Q: What does r2SCAN+rVV10, against HSE06's band edges give for a P-for-S substitution (P_S) in realgar (arsenic monosulfide)?
A: The deepest defect energy level (above the VBM or below the CBM, whichever is closer) is 0.80 eV, the donor energy level below the bottom of the conduction band is 1.70 eV, the acceptor level above the VBM is 0.80 eV, the defect capture barrier Eb (classical) is 0.47 eV and the acceptor-related photoluminescence band maximum ħω_max is 0.97 eV.

Task: estimate the DFT-r2SCAN result for CuF5Zn in P2_1/c.
Answer: Wulff shape elongation 1.13

Task: estimate the DFT-r2SCAN result for a neutral vacant N site (Va_N) in CN3Zr4 in C2/m (N-rich).
Answer: E_form 3.43 eV

Task: estimate the r2SCAN+rVV10 result for FeSc2Si2 in C2/m.
Answer: G 80 GPa and tensile modulus 194 GPa

Q: What does DFT-r2SCAN give for Ca8Y in I4/mmm?
A: The Wulff shape elongation is 1.12, the degree of flatness of the equilibrium particle shape is 1, the area-weighted mean surface energy from the Wulff construction is 0.48 J/m^2, the formation energy ΔEf for a 5 nm crystallite is 0.215 eV/atom and the Wadell sphericity of the Wulff polyhedron is 0.92.

Q: What does DFT-r2SCAN give for Pt5SiTl (001) in P4/mmm?
A: The specific surface energy is 1.28 J/m^2.

Q: What does r2SCAN+rVV10 give for As4BeMgSn2 in I-4?
A: The formation energy is -0.30 eV/atom.

Q: What does DFT-HSE06 give for O6ReSb in P2_1/m?
A: The calculated E_gap is 2.95 eV.

Task: estimate the r2SCAN+rVV10 result for GeC6As2H18Cl4 in P2_1/c.
Answer: mean atomic volume 11.5 A^3/atom

Task: estimate the DFT-HSE06 result for As2Ba2O2Zn3 in I4/mmm.
Answer: formation energy -1.38 eV/atom

Task: estimate the r2SCAN+rVV10 result for Cr3SiTa2 in P6_3/mmc.
Answer: bulk modulus 261 GPa

Task: estimate the DFT-r2SCAN result for Si2TaZr3 (113) in Fmm2.
Answer: specific surface energy 2.25 J/m^2

Task: estimate the r2SCAN+rVV10 result for LaRuSb2 in P4/nmm.
Answer: calculated E_gap 0.00 eV

Q: What does DFT-r2SCAN give for AsNb5Si2 (112) in I4/mcm?
A: The specific surface energy is 2.09 J/m^2.

Q: What does r2SCAN+U give for B2CeCrO6 in R-3?
A: The bulk modulus is 162 GPa.

Q: What does DFT-r2SCAN give for CaMgZn (111) in Amm2?
A: The specific surface energy is 0.75 J/m^2.

Q: What does r2SCAN+rVV10 give for rock-salt calcium monosulfide?
A: The G is 44.5 GPa and the tensile modulus is 108 GPa.

Q: What does DFT-HSE06 give for Cd3S4Zn in I-42m?
A: The calculated E_gap is 2.30 eV.

Q: What does DFT-r2SCAN give for L12 NiPt3 in Pm-3m?
A: The G is 95 GPa and the tensile modulus is 254 GPa.

Q: What does DFT-r2SCAN give for Si16TaY15 in Cmm2?
A: The theoretical density is 4.81 g/cm3, the decomposition energy (negative if stable) is 43 meV atom⁻¹, the cohesive energy is 5.36 eV/atom and the total DOS at the Fermi energy is 0.48 per eV per atom.

Q: What does DFT-r2SCAN give for Fe13Pb3 in Pm-3m?
A: The average energy of a set of vacancies is -0.45 eV.

Q: What does DFT-r2SCAN give for the (011) surface of Tb2Co2Al in Immm?
A: The specific surface energy is 1.40 J/m^2.

Task: estimate the the study of a defect in DD-RSH-CAM (with r2SCAN+rVV10's lattice and size correction) result for Se at an interstitial site (Se_i) in CsDy5S8 in C2/m (remark: 4f levels left out).
Answer: donor level below the CBM (DD-RSH-CAM) 2.33 eV, defect acceptor level above the VBM (DD-RSH-CAM) 2.85 eV and depth of the deepest CTL from the closest band edge (DD-RSH-CAM functional) 1.30 eV

Task: estimate the DFT-r2SCAN result for Cs12F28Ir3Pd in Immm.
Answer: theoretical density 5.17 g/cm3, decomposition energy (negative if stable) 0 meV atom⁻¹ and cohesive energy 3.83 eV/atom